DFT results

- a-SiO₂ surface at a coverage of 4.1 OH/nm², band of the wag of CH2 bonded to two C (one mode per cell) at the reacting site after the step O-H* + Si(nPr)(OMe)3 → O-Si(nPr)(OMe)2* + MeOH, 1.5 nm² surface cell: DFT-PBEsol (remark: not checked against measurements; one small patch, and a learned potential made the glass; the product may have lower forms; rough, from few k-points) IR intensity per cell summed over both in-plane directions 11 km/mol
- otherwise H-passivated (110) surface of Si, band of the bend of SiH bonded to two Cl and Si (the lower in wavenumber of 2 such; one mode per cell) at the reacting site after the step SiHCl3(g) → SiHCl2* + Cl* (at two bonded surface atoms (bare Si and bare Si)), 1.3 nm² surface cell: r²SCAN+rVV10 (remark: not checked against measurements; this method's intensities are noisy on Si and Ge, and weak ones by twofold or more; the product may have lower forms) per-cell infrared absorption intensity for light polarized normal to the surface 60 km/mol